Calculated properties

Formula	Space group	Case	Theory	Remark	Result
ZrSi2O6	#15	phosphorus dopant on a silicon site	r2SCAN with HSE06 band edges	further charges may be stable	N_unpaired (q = +1) 0.00; N_unpaired (q = 0) 1; N_unpaired (q = -1) 0.00
bytízite (Cu3SbSe3)	-	antimony monovacancy	r2SCAN with HSE06 band edges	-	N_unpaired (q = -2) 1; N_unpaired (q = -3) 0.00